Computed values

HfZr5C5 [C2/m] / DFT-r2SCAN / calculated density 7.41 g cm⁻³ / ΔE vs. competing phases 51 meV per atom / cohesive energy (E_coh) 7.56 eV atom⁻¹ / Fermi-level density of states 0.32 per eV per atom